First-principles data

Task: estimate the r²SCAN result for TiTa$_{7}$Al$_{2}$C$_{6}$ (space group P3m1).
Answer: density of states within about 0.4 eV of the Fermi level 0.244 states/eV per atom